Computed values

## YBeBO5H2 (P2_1)
r2SCAN+rVV10 results
bulk modulus: 145 GPa

## SrO2 (C2)
r²SCAN results
bulk modulus: 66 GPa

## ordered NaHg0.5Zn0.5As (P2_1/m)
r2SCAN+rVV10 results
bulk modulus: 50 GPa

## β-cristobalite aluminum orthophosphate (F-43m)
r²SCAN results
bulk modulus: 129 GPa
lab value: AlPO4 (berlinite, P3121): bulk modulus 36 GPa (single crystal, isothermal, K' assumed 4, diamond anvil cell XRD)